Computed values

r²SCAN gives orthorhombic Cu4Ca3Si4 [Immm, orthorhombic] a ρ_calc of 4.06 g/cc, an energy relative to competing phases of 6 meV per atom, a cohesive energy of 4.12 eV/atom and a density of states at the Fermi energy of 0.38 per eV per atom.
r²SCAN gives tetragonal MoZr4N4 [I4/m, tetragonal] a ρ_calc of 7.49 g/cc, an energy relative to competing phases of 154 meV per atom, a cohesive energy of 6.86 eV/atom and a density of states at the Fermi energy of 0.19 per eV per atom.
r²SCAN predicts that hexagonal SnCoU [P-62m, hexagonal] has a ρ_calc of 11.71 g/cc, an energy relative to competing phases of -3 meV per atom, a cohesive energy of 4.69 eV/atom and a density of states at the Fermi energy of 0.50 per eV per atom.
r2SCAN+rVV10 predicts that BiScTe3 [R3m] has a ρ_calc of 6.55 g/cc, an energy relative to competing phases of 23 meV per atom and a cohesive energy of 3.69 eV/atom.
r²SCAN predicts that TbFe2Al10 [Cmcm] has a ρ_calc of 4.49 g/cc, an energy relative to competing phases of -15 meV per atom and a density of states at the Fermi energy of 0.28 per eV per atom.
r²SCAN gives orthorhombic Al2BeSiN4 [Pmn2_1, orthorhombic] a ρ_calc of 3.25 g/cc, an energy relative to competing phases of 26 meV per atom and a cohesive energy of 5.84 eV/atom.
PBEsol gives tetragonal W3P [I-42m, tetragonal] a ρ_calc of 16.79 g/cc, an energy relative to competing phases of 56 meV per atom and a density of states at the Fermi energy of 0.57 per eV per atom.
r²SCAN predicts that Hf4O [Cmce] has a ρ_calc of 13.29 g/cc, an energy relative to competing phases of 8 meV per atom, a cohesive energy of 6.83 eV/atom and a density of states at the Fermi energy of 0.43 per eV per atom.
r²SCAN gives Ho2HgPb3 [Cmmm] a ρ_calc of 11.94 g/cc, an energy relative to competing phases of -8 meV per atom and a density of states at the Fermi energy of 0.46 per eV per atom.
r²SCAN predicts that monoclinic Ta3ZrN6 [P2_1/m, monoclinic] has a ρ_calc of 10.88 g/cc, an energy relative to competing phases of 27 meV per atom, a cohesive energy of 7.21 eV/atom and a density of states at the Fermi energy of 0.17 per eV per atom.
r²SCAN predicts that tetragonal ZrGe2O6 [P4_2/mnm, tetragonal] has a ρ_calc of 5.85 g/cc, an energy relative to competing phases of 124 meV per atom and a cohesive energy of 5.74 eV/atom.
r2SCAN+rVV10 gives WF6 [Pnma] a ρ_calc of 5.23 g/cc, an energy relative to competing phases of -531 meV per atom and a cohesive energy of 4.87 eV/atom. Measurements on it find a density of 4.56 g/cm³ (orthorhombic).
r2SCAN+U gives orthorhombic Mo2LiO4 [Imma, orthorhombic] a ρ_calc of 5.24 g/cc and an energy relative to competing phases of 33 meV per atom.
r2SCAN+rVV10 predicts that rhombohedral Sb2TeSe2 [R3m, rhombohedral] has a ρ_calc of 6.05 g/cc, an energy relative to competing phases of 9 meV per atom and a cohesive energy of 2.93 eV/atom.
r2SCAN+rVV10 gives trigonal HgGeTe [P3m1, trigonal] a ρ_calc of 8.19 g/cc, an energy relative to competing phases of 133 meV per atom, a cohesive energy of 2.40 eV/atom and a density of states at the Fermi energy of 0.21 per eV per atom.
r²SCAN predicts that antiperovskite InMn3N [Pm-3m, cubic] has a ρ_calc of 7.09 g/cc, an energy relative to competing phases of -16 meV per atom, a cohesive energy of 3.71 eV/atom and a density of states at the Fermi energy of 0.52 per eV per atom.